PBEsol on r²SCAN geometries gives Mo on the Sc site (Mo_Sc) in cubic ScAl (Pm-3m) a μ(Mo) of 0 μ_B.
PBEsol predicts that the Mo impurity on the (111) surface of cubic Rh (Fm-3m) (unreconstructed vicinal (332) surface, close-packed B-type steps (triangular microfacet), terrace width 12.3 Å, Mo adatom in an fcc hollow site on the terrace, one per 8.0 Å of step length) has a μ(Mo) of 0.0 μ_B.